Computed values

Task: estimate the DFT-r2SCAN result for the pair of off-center substitutional Cl atoms on Ru sites in ruthenium metal in P6_3/mmc (supercell of 96 sites, the two Cl 4.21 Å apart on sites 4.27 Å apart, no host atom adjacent to both, 3 Ru around each).
Answer: change in the relaxation volume on pairing 0.7 Å³, largest displacement of a host atom 0.10 Å, Bader charge of Cl (the lower of its 2 distinct values) -0.47 e, Bader charge of Cl (the higher of its 2 distinct values) -0.46 e, shortest Cl-Ru distance (the lower of its 2 distinct values) 2.26 Å and shortest Cl-Ru distance (the higher of its 2 distinct values) 2.29 Å

Q: What does DFT-r2SCAN give for the substitutional Zr-F pair (both on Cu sites) in copper in Fm-3m (cell with 108 lattice sites, actual separation 2.05 Å, nominal site separation 2.53 Å, 4 mutual host neighbours)?
A: The change in the relaxation volume on pairing is 0.8 Å³, the largest displacement of a host atom is 0.27 Å, the Bader charge of Zr is 1.70 e, the shortest Zr-Cu distance is 2.62 Å, the displacement of Zr off the lattice site is 0.31 Å and the Bader charge of F is -0.76 e.